formula & case & theory & remark & work of adhesion (between the lower W and the h-BN) [J/m²] \\
\hline
bcc W(110) / one sheet of h-BN / bcc W(110) junction & ordered from the bottom up, 7:9:7 surface-cell coincidence, maximum strain 1.6%, close-packed rows of each crystal rotated from the preceding one's by 6° then 6°, zigzag rows for the 2D layer & vdW-DF-cx & the same calculation in r2SCAN missed its lab check; an idealized interface; a layer is distorted or partly rebuilt & 1.46 \\